{"compound": "ordered TiTa0.5Nb0.5C2", "space_group": "P4mm", "method": "r2SCAN", "phonon resistivity ρph perpendicular to c at room temperature [uOhm cm]": 16.86, "ρc (phonon-limited, 300 K) [uOhm cm]": 36.92, "electron-phonon coupling constant λ": 0.471, "mean free path of electrons at room temperature [nm]": 6.329}